## Ba2BiSbO6 (No. 148), +2% biaxial strain parallel to (0001), zero out-of-plane strain
r²SCAN results
remark: doubtful: two programs disagree under PBEsol
shortest distance from Ba to its first shell of neighbours: 2.824 Å
longest distance from Ba to its first shell of neighbours: 2.824 Å